DFT results

wilkmanite (trinickel tetraselenide) by BLYP -> density of electronic states g(E) within roughly 0.2 eV on either side of the Fermi level 0.693 states/eV per atom
ordered InP0.5Sb0.5 (space group P3m1) by GGA-PBE -> bulk modulus 45 GPa
CN2Ti3 (space group P-3m1), +0.5% (11-20) biaxial strain by DFT-LDA (remark: doubtful: the k-mesh, or the interpolation on it, may be too coarse) -> density of electronic states g(E) within roughly 0.2 eV on either side of the Fermi level 0.393 states/eV per atom
ordered Mg0.5Zn0.5O (space group R-3m), R-3m site ordering, fraction of unlike pairs = 38% by MACE-MPA-0+D3(BJ) (machine-learned potential) -> V/N 9.6 Å³/atom